[r2SCAN+rVV10] Mn2SnS6 (C2/m, No. 12): stiffness coefficient c46 = 16.5 GPa
[r2SCAN meta-GGA] W5Mo4Cr (P4/mmm): stiffness coefficient c11 = 525 GPa, stiffness coefficient c12 = 182 GPa, stiffness coefficient c13 = 182 GPa, stiffness coefficient c33 = 529 GPa, stiffness coefficient c44 = 121 GPa, stiffness coefficient c66 = 125 GPa
[r2SCAN+rVV10] Am2OCl8 (Immm, No. 71): stiffness coefficient c11 = 96.0 GPa, stiffness coefficient c12 = 9.6 GPa, stiffness coefficient c13 = 3.1 GPa, stiffness coefficient c22 = 12.9 GPa, stiffness coefficient c23 = 8.3 GPa, stiffness coefficient c33 = 10.4 GPa
[r2SCAN+U] FeV(PO4)2F2 (P-1): stiffness coefficient c44 = 57.9 GPa, stiffness coefficient c55 = 68.5 GPa, stiffness coefficient c66 = 57.7 GPa, stiffness coefficient c14 = 21.2 GPa, stiffness coefficient c15 = 22.9 GPa, stiffness coefficient c16 = 48.1 GPa
[r2SCAN meta-GGA] ZrTi5C6 (C2/m): stiffness coefficient c44 = 186 GPa, stiffness coefficient c55 = 185 GPa, stiffness coefficient c66 = 179 GPa, stiffness coefficient c15 = -6.2 GPa, stiffness coefficient c25 = 4.2 GPa, stiffness coefficient c35 = 1.0 GPa
[r2SCAN+rVV10] Al2TeS2 (I41md): stiffness coefficient c11 = 71.9 GPa, stiffness coefficient c12 = 10.9 GPa, stiffness coefficient c13 = 17.8 GPa, stiffness coefficient c33 = 60.4 GPa, stiffness coefficient c44 = 26.0 GPa, stiffness coefficient c66 = 17.5 GPa
[r2SCAN meta-GGA] Ag3(NO3)2(N3) (Cmc21): stiffness coefficient c44 = 13.5 GPa, stiffness coefficient c55 = 3.8 GPa, stiffness coefficient c66 = 3.6 GPa
[r2SCAN meta-GGA] MoFeNiRh (I-4m2, No. 119): stiffness coefficient c11 = 300 GPa, stiffness coefficient c12 = 210 GPa, stiffness coefficient c13 = 180 GPa, stiffness coefficient c33 = 396 GPa, stiffness coefficient c44 = 132 GPa, stiffness coefficient c66 = 183 GPa
[r2SCAN meta-GGA] Y6GeP2S3 (C2/m, No. 12): stiffness coefficient c44 = 85.0 GPa, stiffness coefficient c55 = 51.5 GPa, stiffness coefficient c66 = 49.4 GPa, stiffness coefficient c15 = 17.8 GPa, stiffness coefficient c25 = -8.2 GPa, stiffness coefficient c35 = -5.8 GPa
[r2SCAN meta-GGA] Cr5As4 (I4/m, No. 87): stiffness coefficient c11 = 103 GPa, stiffness coefficient c12 = 57.1 GPa, stiffness coefficient c13 = 22.5 GPa, stiffness coefficient c33 = 138 GPa, stiffness coefficient c44 = 57.0 GPa, stiffness coefficient c66 = 67.3 GPa
[r2SCAN meta-GGA] BiPd2Se3 (P-3m1): stiffness coefficient c11 = 79.3 GPa, stiffness coefficient c12 = 51.1 GPa, stiffness coefficient c13 = 46.1 GPa, stiffness coefficient c33 = 74.3 GPa, stiffness coefficient c44 = 31.7 GPa, stiffness coefficient c14 = 4.9 GPa
[r2SCAN+rVV10] Mg5MnSb4 (P3m1, No. 156): stiffness coefficient c11 = 83.1 GPa, stiffness coefficient c12 = 41.2 GPa, stiffness coefficient c13 = 24.5 GPa, stiffness coefficient c33 = 89.6 GPa, stiffness coefficient c44 = 17.9 GPa, stiffness coefficient c14 = -4.5 GPa